Calculated properties

compound, space group, system, functional, lowest optical phonon at the zone centre (negative if imaginary) [cm⁻¹]
rutile SnO2, -, under +1.2% shear between [001] and [100], GGA-PBEsol, 102.6
AlGa2TiP4, "Pm, monoclinic", -, PET-OMat-S (machine-learned potential), 64.76